First-principles data

Within rev-vdW-DF2, AgCuN₂C₂O₂ (space group P-1) (remark: doubtful: the cell and its end members may not have kept one structure) is found to have an alloy formation enthalpy from the Cmcm parent compounds AgNCO and CuNCO of -6.437 meV atom⁻¹.